Formula; Case; Method; Remark; Result
reaction 2 Ru(acac)2(CO)2(g) + 9 SiH2Cl2(g) → Ru2Si3(s) + 6 SiCl2(g) + 6 C2H2(g) + 12 CO(g) + 14 H2(g) + 6 HCl(g); acac: acetylacetonate; ωB97M(2) with measured sublimation enthalpies and rev-vdW-DF2's formation energy of the solid; the same calculation in ωB97M-V missed its lab check; ΔHr at 298 K 34.76 eV
gas-phase reaction W(NEtMe)5 → W(NHMe)(NEtMe)4 + C2H4; -; transition-state theory on ωB97M(2)//PBE0-D3(BJ); not checked against measurements; "common logarithm of the unimolecular rate coefficient in the high-pressure limit (s⁻¹), 200 °C -13.3; common logarithm of the unimolecular rate coefficient in the high-pressure limit (s⁻¹), 300 °C -8.6; common logarithm of the unimolecular rate coefficient in the high-pressure limit (s⁻¹), 400 °C -5.4"